DFT results

We ran SevenNet-l3i5 (machine-learned potential) on MoSi2Ti (#31) and found that its Hill-averaged shear modulus GH is 62.91 GPa, its Hill-averaged Young's modulus is 168.0 GPa, its Poisson's ratio νH in the Hill approximation is 0.335, its vL (polycrystal) is 6.669 km/s, its aggregate shear-wave velocity VS is 3.321 km/s and its Debye temperature derived from elastic moduli is 454.4 K.
We ran PET-MAD-S 1.6 (machine-learned potential) on AlInN8Sc6 (#8) and found that its Hill-averaged shear modulus GH is 151.7 GPa, its Hill-averaged Young's modulus is 363.7 GPa, its max. Γ phonon freq. (computed cell) is 694.7 cm^-1, its energy relative to the composition-weighted average of Sc3InN4 and Sc3AlN4 in their C2/m forms is -0.584 meV atom⁻¹, its Poisson's ratio νH in the Hill approximation is 0.199 and its vL (polycrystal) is 9.073 km/s.
When Ag3LiO2 (#166) is calculated with r2SCAN, the Hill-averaged shear modulus GH is 5.05 GPa, the Hill-averaged Young's modulus is 14.81 GPa, the stiffness matrix element C11 is 78.74 GPa, the stiffness matrix element C12 is 70.45 GPa, the stiffness matrix element C13 is 70.72 GPa and the stiffness matrix element C33 is 95.31 GPa.
When As2CaH2Sr3 (#69) is calculated with MACE-MPA-0 (machine-learned potential), the Hill-averaged shear modulus GH is 24.94 GPa, the Hill-averaged Young's modulus is 61.62 GPa, the max. Γ phonon freq. (computed cell) is 985.9 cm^-1 and the energy relative to the composition-weighted average of Sr2AsH and Ca2AsH in their P4/mmm forms is 16.65 meV atom⁻¹.
When Al6As2P3Sb (#5) is calculated with SevenNet-0 (machine-learned potential), the Hill-averaged shear modulus GH is 33.79 GPa, the Hill-averaged Young's modulus is 88.68 GPa, the Poisson's ratio νH in the Hill approximation is 0.312, the empirical Vickers hardness estimate is 5.103 GPa, the vL (polycrystal) is 6.230 km/s and the aggregate shear-wave velocity VS is 3.256 km/s.
We ran PET-MAD-S 1.6 (machine-learned potential) on La4MgZn3 (Im-3m) and found that its Hill-averaged shear modulus GH is 14.17 GPa, its Hill-averaged Young's modulus is 37.92 GPa, its max. Γ phonon freq. (computed cell) is 217.7 cm^-1, its energy relative to the composition-weighted average of LaZn and LaMg in their Pm-3m forms is 31.21 meV atom⁻¹, its Poisson's ratio νH in the Hill approximation is 0.338 and its vL (polycrystal) is 3.143 km/s.
When CN2NbTi2 (#44) is calculated with MACE-MPA-0 (machine-learned potential), the Hill-averaged shear modulus GH is 166.2 GPa, the Hill-averaged Young's modulus is 414.8 GPa, the Poisson's ratio νH in the Hill approximation is 0.248, the vL (polycrystal) is 8.883 km/s, the aggregate shear-wave velocity VS is 5.141 km/s and the Debye temperature derived from elastic moduli is 786.8 K.
When KO3Sn (#99) is calculated with SevenNet-l3i5 (machine-learned potential), the Hill-averaged shear modulus GH is 12.70 GPa, the Hill-averaged Young's modulus is 35.11 GPa, the stiffness matrix element C11 is 97.93 GPa, the stiffness matrix element C12 is 58.69 GPa, the stiffness matrix element C13 is 29.97 GPa and the stiffness matrix element C33 is 53.46 GPa.
When SeTe3Zn4 (#215) is calculated with PET-MAD-S 1.6 (machine-learned potential), the Hill-averaged shear modulus GH is 24.66 GPa, the Hill-averaged Young's modulus is 63.44 GPa, the max. Γ phonon freq. (computed cell) is 189.1 cm^-1 and the energy relative to the composition-weighted average of ZnTe and ZnSe in their F-43m forms is 15.28 meV atom⁻¹.
We ran MACE-MPA-0 (machine-learned potential) on AsGa5N2Sb2 (#5) and found that its Hill-averaged shear modulus GH is 25.15 GPa, its Hill-averaged Young's modulus is 65.95 GPa, its max. Γ phonon freq. (computed cell) is 384.0 cm^-1, its energy relative to the composition-weighted average of Ga5N2As3 and Ga5N2Sb3 in their C2 forms is 9.533 meV atom⁻¹, its Poisson's ratio νH in the Hill approximation is 0.311 and its vL (polycrystal) is 3.991 km/s.
We ran PET-OMat-S (machine-learned potential) on CGeSi2 (#115) and found that its Hill-averaged shear modulus GH is 51.93 GPa, its Hill-averaged Young's modulus is 135.2 GPa, its Poisson's ratio νH in the Hill approximation is 0.302, its vL (polycrystal) is 6.931 km/s, its aggregate shear-wave velocity VS is 3.692 km/s and its Debye temperature derived from elastic moduli is 494.2 K.
We ran LDA on zinc-blende GeSi (#216) and found that its Hill-averaged shear modulus GH is 62.56 GPa, its Hill-averaged Young's modulus is 151.0 GPa, its stiffness matrix element C11 is 148.9 GPa, its stiffness matrix element C12 is 54.28 GPa and its stiffness matrix element C44 is 75.43 GPa.
When Ga3InP3Sb (#160) is calculated with PBE, the Hill-averaged shear modulus GH is 36.92 GPa, the Hill-averaged Young's modulus is 92.15 GPa, the max. Γ phonon freq. (computed cell) is 317.5 cm^-1, the energy relative to the composition-weighted average of In4SbP3 and Ga4SbP3 in their P-43m forms is 17.94 meV atom⁻¹, the Poisson's ratio νH in the Hill approximation is 0.248 and the empirical Vickers hardness estimate is 5.575 GPa.
When Bi3Lu2O9Y (#157) is calculated with SevenNet-0 (machine-learned potential), the Hill-averaged shear modulus GH is 19.89 GPa, the Hill-averaged Young's modulus is 56.77 GPa, the max. Γ phonon freq. (computed cell) is 504.6 cm^-1, the Poisson's ratio νH in the Hill approximation is 0.427, the vL (polycrystal) is 4.099 km/s and the aggregate shear-wave velocity VS is 1.464 km/s.
We ran SevenNet-0 (machine-learned potential) on Al3PAs2 (I-4m2) and found that its Hill-averaged shear modulus GH is 35.36 GPa, its Hill-averaged Young's modulus is 91.95 GPa, its stiffness matrix element C11 is 130.0 GPa, its stiffness matrix element C12 is 40.40 GPa, its stiffness matrix element C13 is 60.10 GPa and its stiffness matrix element C33 is 109.3 GPa.
We ran PBEsol on AlAsGa3P2Sb (#25) and found that its Hill-averaged shear modulus GH is 42.32 GPa, its Hill-averaged Young's modulus is 106.0 GPa, its max. Γ phonon freq. (computed cell) is 397.8 cm^-1 and its energy relative to the composition-weighted average of Ga3AlAs3Sb and Ga3AlP3Sb in their Pmm2 forms is 10.42 meV atom⁻¹.
When Ir2NiRuSi8 (#65) is calculated with PET-OMat-S (machine-learned potential), the Hill-averaged shear modulus GH is 43.93 GPa, the Hill-averaged Young's modulus is 121.0 GPa, the max. Γ phonon freq. (computed cell) is 380.8 cm^-1, the Poisson's ratio νH in the Hill approximation is 0.378, the vL (polycrystal) is 5.617 km/s and the aggregate shear-wave velocity VS is 2.489 km/s.
We ran PET-OMat-S (machine-learned potential) on RuCoAl (Cmcm) and found that its Hill-averaged shear modulus GH is 60.38 GPa and its Hill-averaged Young's modulus is 163.1 GPa.
We ran PET-OMat-S (machine-learned potential) on AuCuSn8 (C222) and found that its Hill-averaged shear modulus GH is 10.60 GPa and its Hill-averaged Young's modulus is 29.59 GPa.
When As2Ga2InSb (#156) is calculated with PET-MAD-S 1.6+D3(BJ) (machine-learned potential), the Hill-averaged shear modulus GH is 29.63 GPa, the Hill-averaged Young's modulus is 75.44 GPa, the stiffness matrix element C11 is 93.51 GPa, the stiffness matrix element C12 is 32.81 GPa, the stiffness matrix element C13 is 32.07 GPa and the stiffness matrix element C33 is 120.2 GPa.
When Si2TiZr (#31) is calculated with PET-MAD-S 1.6 (machine-learned potential), the Hill-averaged shear modulus GH is 91.04 GPa, the Hill-averaged Young's modulus is 222.1 GPa, the Poisson's ratio νH in the Hill approximation is 0.220, the vL (polycrystal) is 7.133 km/s, the aggregate shear-wave velocity VS is 4.274 km/s and the Debye temperature derived from elastic moduli is 555.7 K.
When CdZn3O4 (Cm) is calculated with SevenNet-0 (machine-learned potential), the Hill-averaged shear modulus GH is 31.93 GPa, the Hill-averaged Young's modulus is 88.08 GPa, the Poisson's ratio νH in the Hill approximation is 0.379, the vL (polycrystal) is 5.349 km/s, the aggregate shear-wave velocity VS is 2.359 km/s and the Debye temperature derived from elastic moduli is 333.1 K.
We ran PBEsol on Pd3PtS4 (#69) and found that its Hill-averaged shear modulus GH is 23.18 GPa, its Hill-averaged Young's modulus is 65.41 GPa, its max. Γ phonon freq. (computed cell) is 431.6 cm^-1, its energy relative to the composition-weighted average of PtS and PdS in their P42/mmc forms is -0.825 meV atom⁻¹, its Poisson's ratio νH in the Hill approximation is 0.411 and its vL (polycrystal) is 4.593 km/s.
When TiAl2GaO6 (R3) is calculated with SevenNet-l3i5 (machine-learned potential), the Hill-averaged shear modulus GH is 91.29 GPa, the Hill-averaged Young's modulus is 240.3 GPa, the stiffness matrix element C11 is 369.6 GPa, the stiffness matrix element C12 is 180.0 GPa, the stiffness matrix element C13 is 133.7 GPa and the stiffness matrix element C33 is 337.2 GPa.